Calculated properties

* SiH2CH3 adsorbed on Si-terminated RhSi(011) (MnP type, axes b < a < c) carrying 8.8 preadsorbed Cl per nm², slab cell with a surface area of 1.58 nm²: rev-vdW-DF2 net Bader charge of the adsorbate 0.40 e, work function change upon adsorption, ΔΦ -0.24 eV, wavenumber of the stiffest harmonic adsorbate mode 3083 cm^-1
* HfSiO4 (space group I41/amd), aluminum–phosphorus complex (Al_Si–P_Si), charge -1, spin 1/2, about C1 symmetry, nucleus: Hf with 8 O at 2.10 to 2.27 Å, 3.49 Å from the atom with the most spin: DFT-HSE06 (remark: this charge is never the stable one; the isotropic part lacks core polarization) isotropic hyperfine coupling constant of ¹⁷⁷Hf -6.79 MHz, ¹⁷⁷Hf anisotropic hyperfine parameter b (A∥ = a + 2b) 0.34 MHz
* interstitial C defect in the near-interface region of a SiO2/4H-SiC(1-100) stack, 1.0 Å into the amorphous SiO2 from interface 2, bonded to 1 C + 1 O at charge +2, bonded to 1 C + 1 O + 1 Si at charge -2: TASK (remark: one site in one model; a metastable level in HSE06; the same calculation in HSE06 missed its lab check) E(+2/+1) − EV in terms of the 4H-SiC valence band edge 0.18 eV
* diamond-cubic Ge, boron–sulfur complex (B_Ge–S_Ge), at the experimental lattice parameters, charge state +1, C_3v symmetry: DFT-HSE06 average B–Ge bond length (3 bonds of the defect B, 64-site supercell, single k-point) 2.089 angstrom, average S–Ge bond length (3 bonds of the defect S, 64-site supercell, single k-point) 2.422 angstrom
* near-interface H interstitial in Al2O3/Ge(001), 1.8 Å into the amorphous Al2O3 from interface 1, the upper (001) face of Ge against Al2O3, bonded to 1 O at charge +1, bonded to 1 O at charge -1: HISS (remark: one site in one model; the H stays a proton, with its electrons on the stack's own atoms; the same calculation in HSE06 missed its lab check) trap energy ET − EV for the +1/-1 transition, referenced to the Ge valence band 0.81 eV
* cubic BN (F-43m) with C at 6.25% of the B positions and a dopant density of 5.3 × 10²¹ /cm³, neutral dopants in a periodic supercell, lattice constants fixed at the undoped r2SCAN values, 3m site symmetry, without SOC: LAK on r²SCAN geometries (remark: not checked against measurements; the valence band edge is ill-defined) doping-induced shift of the lowest level of the split valence band edge (minority spin) -1.284 eV, spectral weight of the lowest-energy component of the split valence band maximum in the minority-spin channel 9 %, energy shift on doping of the second-lowest component of the split valence band maximum in the minority-spin channel -0.130 eV, spectral weight of the second-lowest-energy component of the split valence band maximum in the minority-spin channel 64 %, minority-spin ΔE of the third-lowest split VBM level relative to the undoped VBM 0.753 eV, spectral weight, third-lowest split VBM level, minority spin 23 %
* oxidation of the Si-Si bond in the SiH3-SiH3 cluster (a model for silicon) by H2O2 in aqueous medium, microsolvated by 6 additional H2O, c(etchant) = 1 mol/L, oxidation in multiple steps: ωB97M-V/SMD//B3LYP-D4 (remark: this method missed its lab check) Gibbs energy of activation at 25 °C taken as the largest increase from the reactants or any preceding minimum 129.3 kJ mol⁻¹, log10(k_Eyring/s⁻¹) per bond at 25 °C with 1 mol/L etchant -9.9, Eyring log(k2/M⁻¹ s⁻¹) per bond at 25 °C and infinite dilution -9.9
* gaseous Zn(SMe)2, name: bis(methanethiolato)zinc: binary-encounter-Bethe (BEB) theory on Hartree-Fock orbitals with an ωB97M-V threshold (remark: this method missed its lab check) maximum total electron ionization cross section σ_max 16.1 Å²
* the aqueous cleavage of the Si-N bond of SiF3-NHSi(CH3)3 (a cluster model of SiCN) by OH⁻, 3 further explicit waters, etchant at 1 mol/L, associative path: r²SCAN-D4/SMD//B3LYP-D4 (remark: this method missed its lab check; in ωB97M-V/SMD it lies below a neighboring minimum, so is no barrier from that side) Gibbs free energy change at 25 °C from the isolated reactants to the third transition state (transfer of hydrogen) -30.4 kJ mol⁻¹
* clean Si(100)-p(2×2) (buckled dimers) + 8.5 F/nm², one impact of a neutral 25 eV Ar atom, 0° incidence (along the normal), aimed 0.1 Å from the top Si atom, passing an F 1.4 Å above the top at 0.78 Å and an Si at the top at 0.10 Å, slab temperature 0 K, at the time the force on the projectile peaks: r²SCAN molecular dynamics (remark: one trajectory, not a mean) force felt by the impacting particle 24.3 eV/Å, distance from the impinging particle to its closest fluorine neighbor 1.63 angstrom, depth of the incident particle beneath the highest host atom (negative when above) -2.48 angstrom, projectile kinetic energy 13.63 eV
* alpha-quartz GeO2, aluminum–nitrogen complex (Al_Ge–N_O), charge +1, spin 1/2, about C1 symmetry, nucleus: O with 1 N at 1.33 Å and 1 Ge at 1.88 Å, part of the defect, 1.33 Å from the atom with the most spin: r²SCAN on HSE06 geometries ¹⁷O quadrupolar coupling constant CQ -12.5 MHz, net unpaired spin inside the atomic Voronoi polyhedron 0.285 electrons
* addition of one C3H2O4²⁻ to aqueous [Ag(C3H2O4)(H2O)2]⁻, giving [Ag(C3H2O4)2]³⁻ with release of 2 H2O, ligand, in any protonation state: malonate: ωB97M-V/C-PCM//B3LYP-D4 with no outer waters (remark: the same calculation in ωB97M-V/SMD missed its lab check) log10 of the complex formation constant at 25 °C 4.0